Computed values

| Crystal | Space group | Theory | Result |
|---|---|---|---|
| Cl32GeLi24Mn3 | I4/mmm, #139 | r²SCAN+U | volume per atom 18.3 A^3/atom |
| SiTiW | Pnma, #62 | r2SCAN | mean E_vac for a set of vacancies 2.46 eV |